First-principles data

Task: estimate the an estimate of the branch point (r2SCAN) result for Cd4TeS3 in R3m.
Answer: charge neutrality level above the VBM 0.34 eV